DFT results

According to r2SCAN+rVV10, the reaction In-O + HCl → In-Cl + H-O of one molecule with one In-O bond in non-crystalline InGaZnO4 (at one 2.09 Å bond picked for a low transition state and for a low product, with the attacked In bonded to 5 O, and the leaving O to 1 Zn and 2 In at angles of 93° and 132° to the bond, in the product) (remark: a learned potential made the glass; other bonds change too; the molecule falls apart with no barrier) has an internuclear distance r between the attacked indium and the leaving oxygen of 3.76 Å, an In–Cl distance (attacked atom to the molecule's Cl) of 2.57 Å, an internuclear distance r from the transferred H to the Cl of the attacking molecule of 2.20 Å and an interatomic distance between the departing O and the migrating H of 0.98 Å.